Calculated properties

According to PET-OMat-S (machine-learned potential), VCo2Si3 (space group P-4m2) has an elastic constant C44 of 58.85 GPa, a Poisson's ratio (Hill average) of 0.330, a longitudinal speed of sound in a polycrystal of 6.813 km/s, a transverse speed of sound in a polycrystal of 3.431 km/s and an elastic Debye temperature of 485.8 K.
According to PET-OMAD-S (machine-learned potential), Zn4HgSeTe4 (space group Cm) (-0.75% biaxial strain in the (001) plane) has an energy relative to the unstrained cell of 0.549 meV/atom and a mean in-plane stress, positive in tension of -0.440 GPa.
At the PET-MAD-S 1.6 (machine-learned potential) level, Zr2HfN3 (space group P-6m2) shows an elastic constant C44 of 146.0 GPa, a Poisson's ratio (Hill average) of 0.204, a longitudinal speed of sound in a polycrystal of 6.989 km/s, a transverse speed of sound in a polycrystal of 4.260 km/s and an elastic Debye temperature of 614.3 K.
According to AM05, MnCr2Ta (space group F-43m) has a lowest optical phonon at the zone centre (negative if imaginary) of 225.7 cm⁻¹.
At the PET-OMAD-S (machine-learned potential) level, Zr2PtPdAl2 (space group P-6m2) shows a formation energy of -0.86 eV/atom.
According to r²SCAN+D3(BJ), PtHf2Te6 (space group P-3m1) has a density of states within about 0.2 eV of the Fermi level of 0.205 states/eV per atom.
At the PBEsol+D3(BJ) level, Na6OTe2 (space group P-3m1) shows a calculated smallest direct gap of 1.407 eV.
At the rVV10 level, CoLi2Ba2O2Se2 (space group I4/mmm) shows a net magnetic moment of 0.25 μB/atom.
According to GW (G₀W₀@r²SCAN), InAgTe2 (space group I-42m) (+0.5% biaxial strain in the (110) plane) has a calculated band gap of 1.84 eV. As measured, unstrained InAgTe2 (I-42d) has a band gap of 0.95 eV (300 K, thermal gap).
At the PET-OMAD-S (machine-learned potential) level, TlScK2I6 (space group R3) shows a lowest optical phonon at the zone centre (negative if imaginary) of 27.92 cm⁻¹.
According to PBEsol, Ni4Mn4Fe (space group I4/mmm) (remark: not the ground state; doubtful) has a density of 9.092 g/cm³, a mean distance to the nearest neighbour of 2.391 Å, a lattice constant a of 7.343 Å, a lattice constant c of 3.458 Å and a mean distance from Mn to its 12 nearest neighbours of 2.432 Å.
At the HSE06+D3 level, YHBr2 (space group P63/mmc) (+1.2% biaxial strain in the (0001) plane) shows a lowest optical phonon at the zone centre (negative if imaginary) of 14.18 cm⁻¹.